First-principles data

3C-SiC in F-43m, Zn on Si's site, 3C polytype, charge -1, spin 1/2, about C3v symmetry, nucleus: Si with 4 C at 1.86 to 1.90 Å, 1.86 Å from the atom with the most spin, mean of 3 alike by r2SCAN on HSE06 geometries → net spin on the atom (in its Voronoi cell) 0.003 electrons